First-principles data

surface reaction SiH$_{3}$F_ads → SiH$_{2}$F_ads + H_ads on single-crystal Mo(110) by optB88-vdW//rev-vdW-DF2 (remark: not checked against measurements) -> reaction energy (each species adsorbed separately) -0.35 eV